monoclinic WNi5PtCu5 (Cm, No. 8), at 2.5 GPa by DFT-r2SCAN => cell parameter a 10.99 angstrom, lattice constant b 3.652 angstrom, unit-cell parameter c 6.938 angstrom, volumetric mass density 11.81 g/cm³, average nearest-neighbor distance ⟨d_NN⟩ 2.473 angstrom, distance from platinum to the closest atom in its first coordination shell 2.548 angstrom
monoclinic Fe2Co7Pt3 (Cm, No. 8) by HSE12s => net spin moment 1.82 Bohr magnetons per atom
LiCoCl3 (Cmc21), spins alternating (001) planes by r2SCAN+D3(BJ) => net spin moment 0.00 Bohr magnetons per atom
tetragonal W2Ta3Ni (P4/mmm, No. 123), +2.25% shear strain between [001] and [100] by rev-vdW-DF2 => average DOS within approximately ±0.2 eV of the Fermi level 0.950 states/eV per atom
Ti2CuAl2 (R3m), +2% uniaxial strain along [0001], other dimensions held by DFT-PBEsol => average DOS within approximately ±0.2 eV of the Fermi level 0.852 states/eV per atom, E_strain 4.442 meV/atom, uniaxial tensile stress (negative in compression) 4.529 GPa
cubic Pt7Al (Fm-3m, No. 225) by DFT (LDA) (remark: doubtful: it includes the strain energy of another functional's geometry) => ΔE_f -0.34 eV/atom
hexagonal Lu3NiGa2In3 (P-62m, No. 189), on the lattice of Lu3NiGa2Al3 by DFT-r2SCAN => average nearest-neighbor distance ⟨d_NN⟩ 2.667 angstrom, average In-site bond length (6 nearest neighbors) 2.710 angstrom
Zn3CdSi4As6Sb2 (P1) by DFT-r2SCAN => cell volume per atom 23.6 A^3/atom